Computed values

Tl$_{6}$SeI$_{4}$ (P4/mnc) / HSE06 / ΔH$_{f}$ -0.67 eV atom⁻¹; vs expt.: formation enthalpy = -609.7 kJ/mol (298 K, EMF)
CaFeSi2O6 (C2/c) / HSE06+D3 / static dielectric constant κ 9.1; vs expt.: static permittivity = 8.99 (hedenbergite, diopside type)